Simulation summary

| Compound | Space group | Theory | Result | experimental value |
|---|---|---|---|---|
| TiMo4Cr | C2/m, No. 12 | DFT (r2SCAN) | mean Bader charge on titanium atoms 1.20 e; mean Bader charge on molybdenum atoms -0.32 e; mean Bader charge on chromium atoms 0.09 e | - |
| C6H4Cl2N2O2 | P2_1/c, No. 14 | r2SCAN+rVV10 | electron DOS effective mass 5.7 m0; effective DOS N_c (T = 300 K) 3.4e+20 cm⁻³; energy separation to the next conduction band 0.00 eV; effective hole mass 11 m0; density of states effective mass of holes 11 m0; effective density of states in the valence band at 300 K 8.9e+20 cm⁻³ | - |
| C2H6NiO6 | P21/c | r2SCAN+U+rVV10 | bulk modulus B 36 GPa | - |
| La2Pd3GaAs4 | P-4m2 | DFT (r2SCAN) | ρ 7.95 g/cm3 | - |
| (O2)RuF5 | Immm, No. 71 | r2SCAN+rVV10 | shortest O–O distance 1.19 Å; first-neighbor distance r(Ru–F) 1.84 Å | - |
| MgTi2Al2 | P4/mbm, No. 127 | DFT (r2SCAN) | principal EFG component V_zz at the Mg site 0.24 ×10²¹ V/m²; η_Q(Mg) 0.00; magnitude of C_Q(Mg) 1.17 MHz; maximum magnesium nuclear quadrupole resonance (NQR) frequency 0.351 MHz; principal EFG component V_zz at the Ti site -6.54 ×10²¹ V/m²; η_Q(Ti) 0.66 | - |
| LiNiU2S5 | Cmc21 | DFT (r2SCAN) | mean Bader charge on lithium atoms 0.90 e; mean Bader charge on nickel atoms 0.53 e; mean Bader charge on uranium atoms 2.04 e; mean Bader charge on sulfur atoms -1.10 e | - |
| Fr2SiAs2 | Ibam, No. 72 | r2SCAN+rVV10 | Bader volume averaged over Fr sites 44.7 Å3; Bader volume averaged over Si sites 13.9 Å3; Bader volume averaged over As sites 39.5 Å3 | - |
| Cs2AgSbBr6 double perovskite | - | r2SCAN+rVV10 | electron DOS effective mass 0.71 m0; effective DOS N_c (T = 300 K) 1.5e+19 cm⁻³; energy separation to the next conduction band 2.17 eV; effective hole mass 0.36 m0; density of states effective mass of holes 1.0 m0; effective density of states in the valence band at 300 K 2.6e+19 cm⁻³ | - |
| Mg2Pd5Ag | I4/mmm, No. 139 | DFT (r2SCAN) | Bader volume averaged over Mg sites 5.5 Å3; Bader volume averaged over Pd sites 19.1 Å3; Bader volume averaged over Ag sites 17.6 Å3 | - |
| Ni4RhZn5 | P4/mmm, No. 123 | DFT (r2SCAN) | elastic constant C11 193 GPa; elastic constant C12 184 GPa; elastic constant C13 145 GPa; elastic constant C33 244 GPa; elastic constant C44 114 GPa; elastic constant C66 125 GPa | - |
| K2Na3P3O10 | C2/c, No. 15 | hybrid DFT (HSE06) | calculated minimum direct band gap 6.31 eV; bandgap calculated with spin–orbit coupling (SOC) 6.31 eV | - |
| C24H18CuN8O2 | P-1 | r2SCAN+rVV10 | Bader volume averaged over Cu sites 10.2 Å3; Bader volume averaged over C sites 9.9 Å3; Bader volume averaged over O sites 17.6 Å3; Bader volume averaged over N sites 13.8 Å3; Bader volume averaged over H sites 5.9 Å3 | - |
| La2Se5 | Cmcm, No. 63 | r2SCAN+rVV10 | Im ε_inter at ħω = 0.5 eV 14; Im ε_inter at ħω = 0.75 eV 4.5; Im ε_inter at ħω = 1 eV 2.7; Im ε_inter at ħω = 1.25 eV 2.0; Im ε_inter at ħω = 1.5 eV 1.7; Im ε_inter at ħω = 2 eV 1.3 | - |
| Na2ZnGe2S6 | Cc, No. 9 | hybrid DFT (HSE06) | calculated minimum direct band gap 3.49 eV; bandgap calculated with spin–orbit coupling (SOC) 3.49 eV | band gap 3.25 eV |
| Pu2N2F | C2/m, No. 12 | r2SCAN shifted to the HSE06 gap | refractive index at 589 nm normal to the ab plane 1.84; index of refraction along a at a wavelength of 589 nm 2.14; real part of the refractive index for E ∥ b at 589 nm 2.47 | - |